Calculated properties

* K2HgCl4 (space group C2/m, #12), (001) surface, 6.9 Å film: SCAN+rVV10 electron affinity χ 2.79 eV
* Y5RuCu4 (space group P4/mmm, #123): r2SCAN D(E) averaged from about 0.2 eV below to about 0.2 eV above E_F 0.603 states/eV per atom
* SrPtAs (space group I41md), (100) surface, 12.8 Å film: LDA (remark: doubtful) D(E) averaged from about 0.2 eV below to about 0.2 eV above E_F 0.421 states/eV per atom
* BeCd4S5 (space group I-4): SevenNet-0 (machine-learned potential) polycrystalline shear modulus in the Voigt-Reuss-Hill approximation 19.60 GPa, Hill-averaged Young's modulus 52.70 GPa, elastic stiffness c11 78.18 GPa, elastic stiffness c12 42.92 GPa, elastic stiffness c13 48.35 GPa, elastic stiffness c33 73.29 GPa
* MgZn3SeTe3 (space group Cm, #8): LDA electron effective mass 0.10 m_e
* 1T-PtSe2 (space group P-3m1), Fe substituting for Pt, 1 in 9: r²SCAN+rVV10 D(E) averaged from about 0.4 eV below to about 0.4 eV above E_F 0.212 states/eV per atom, spin polarisation of the electronic states near the Fermi level -22.03 %, net spin magnetisation per cell 0.967 μ_B, max. atomic spin moment m_s 1.240 μ_B
* YIr6Ge3Si (space group P-6m2): r2SCAN D(E) averaged from about 0.4 eV below to about 0.4 eV above E_F 0.335 states/eV per atom
* Ga5Al7 (space group C2/m, #12), (100) surface, 6.6 Å film: PBEsol (remark: doubtful) D(E) averaged from about 0.2 eV below to about 0.2 eV above E_F 0.498 states/eV per atom